triclinic La₁₇CrSn₆O₃₆ in P1, no. 1 | r2SCAN | V/N 17 Å³ per atom
(210) monoclinic Zn₃₁SnO₁₆Se₁₆ surface in C2, no. 5 | r2SCAN | surface energy γ 0.5 J/m2
baddeleyite-type TaON, Niᵢ defect | the study of a defect (r²SCAN, against HSE06's band edges) | defect formation energy E_f (EF at midgap, most favorable chemical potentials) 2.09 eV | interstitial formation energy at mid-gap (elemental reference) 2.09 eV
hexagonal InTa₇O₁₉ in P-6c2, no. 188 | HSE06 | formation energy from the elements -2.8 eV/atom
orthorhombic BaPd₂Ga in Pmmn, no. 59 | r²SCAN+rVV10 | B0 60 GPa
(110) half-Heusler YPdSb surface | r2SCAN | surface energy γ 1.2 J/m2
Sc4ZrN5 in C2/m, (101) surface | r2SCAN | surface energy γ 1.4 J/m2
Bi2SbTe2 in C2/m | r²SCAN+D4 (remark: without spin-orbit coupling) | calculated energy gap 0.0 eV
ThTaC2 in Pnma | r2SCAN | B0 212 GPa
tetragonal Fe₄AlSi₃ in P4/mmm, no. 123, Siᵢ defect | r2SCAN | relaxation volume of one Si interstitial 26.7 Å³ | net cell magnetic moment change ΔM for one added Si atom 3.2 Bohr magnetons
(30-31) hexagonal ScPd₅ surface in P6/mmm, no. 191 | r2SCAN (remark: perhaps lowered by a distortion) | surface energy γ 1.0 J/m2
hexagonal NaNbS₂ in P6₃/mmc, no. 194 | r²SCAN+rVV10 | formation energy from the elements -1.4 eV/atom
(101) orthorhombic HfPdSi surface in Pnma, no. 62 | r2SCAN | electron work function 3.9 eV
CaHfN2 in R-3m | r2SCAN | donor level depth EC − ED (hydrogenic model) 1.7 meV | effective donor Bohr radius aD 70.3 Å | effective static dielectric constant seen by a point charge 57.9
(111) tetragonal Zr₄PdSi surface in P4/mcc, no. 124 | r2SCAN | electron work function 3.7 eV
monoclinic Ba₂SrUO₆ in P2₁/c, no. 14 | r2SCAN | net magnetization 0.0 Bohr magnetons per atom